Calculated properties

[r²SCAN] wurtzite gallium nitride, B_Ga-V_Ga pair, charge -1, C1 symmetry, atom: the defect's B, with 4 N as neighbours: largest wavenumber from the one-atom partial Hessian (rest of the lattice frozen) = 686 cm^-1, ν̃_E (intermediate-stiffness axis, all other atoms fixed) = 628 cm^-1, Einstein wavenumber along the softest principal axis (all other atoms fixed) = 586 cm^-1
[r2SCAN ΔSCF on r2SCAN+rVV10 geometries] bare β-Ga2O3(010), C atom (bonded to H and 2 C) of intact adsorbed hexafluoroacetylacetone (enol), coverage 0.73 per nm² (remark: its lab check passed, but had no case like this; the surface is metastable, as it has a lower form; at best metastable, as a reacted form is lower; a bond of the surface opens): BE(C 1s) relative to E_vac of the surface prior to adsorption (single-line experimental calibration) = 290.79 eV
[r2SCAN+rVV10] a 4-atom Pt cluster on Rh(111), lowest form found, unreacted with the surface (remark: this method missed its lab check; a larger cell may hold a lower, longer shape; the program warned about an electronic state; the slab's magnetism may be an artefact): average adatom–adatom binding energy per atom of the cluster, isolated-adatom reference (positive = attractive) = 0.46 eV, energy required to detach a single atom from the cluster onto the bare surface as an isolated adatom = 0.48 eV, ΔE per atom relative to bulk metal = 0.70 eV, per-atom atomization energy of the supported cluster, to free atoms and the bare surface = 5.41 eV, splitting energy into 2-atom + 2-atom adsorbed clusters = 0.99 eV
[TASK] an O vacancy near the interface of HfO2 on GaN(0001), 0.8 Å into the amorphous HfO2 from interface 1, the Ga face, (0001), of GaN against HfO2 (remark: one site in one model; includes a wider rearrangement of the stack; a lower structure may be missing; the same calculation in HSE06 missed its lab check): thermodynamic charge transition level ε(+2/0) referenced to the GaN valence band maximum = 1.56 eV
[RPBE//r2SCAN+rVV10] clean ZrN(100) surface after uptake of 4.8 S atoms/nm², reaction H2S(g) → S(surface) + H2(g), 0.84 nm² cell (remark: not checked against measurements; a rebuilt layer, which a real surface needn't reach): average reaction energy from zero to this coverage = -1.07 eV
[a mean-field microkinetic model on RPBE//rev-vdW-DF2 (worse than guessing on published processes)] thermal ALD of NiSi on Ni/Si-terminated NiSi(010) (axes b < a < c) from Ni(acac)2, then SiH3CH3, doses: 10 Pa for 2 s then 100 Pa for 10 s, with 5 s purges, acac: acetylacetonate (remark: this model missed its lab check; may include a sideways shift of the top layer, which this method favours; the precursor already loosens a ligand as it lands; the model has no sink for the precursor's carbon, so any that stays limits growth; saturation is unsure, as dense layers rebuild the surface; no growth of NiSi, with solid SiO2 favoured; that may be false, as this functional puts deposition too far uphill): net growth per cycle (GPC) of Ni at 300 °C = 0.00 atoms/nm², net growth per cycle (GPC) of Si at 300 °C = 0.00 atoms/nm², net growth per cycle (GPC) of Ni at 400 °C = 0.00 atoms/nm², net growth per cycle (GPC) of Si at 400 °C = 0.00 atoms/nm²
[PBEsol on HSE06 geometries] h-boron nitride, Be_B-N_B pair, at the measured lattice, charge 0, spin 1/2, about Cs symmetry, nucleus: Be with 3 N at 1.53 to 1.59 Å, part of the defect, 2.55 Å from the atom with the most spin: ⁹Be isotropic hyperfine interaction constant a = 0.89 MHz, ⁹Be anisotropic hyperfine parameter b (A∥ = a + 2b) = -0.45 MHz, C_Q(⁹Be) = 2.27 MHz, Voronoi spin population of the atom = 0.011 electrons
[RPBE//rev-vdW-DF2] surface reaction Co(CH₂CHCH₂)(CO)₃(ads) → Co(CH₂CHCH)(CO)₃(ads) + H(ads) on CoSi(100) (Co/Si termination, Co precoverage 20.5 nm⁻²), 1.56 nm² cell (remark: may include the slab's own magnetism; DFT didn't follow the whole path): apparent activation energy relative to the gas-phase reactant = -0.43 eV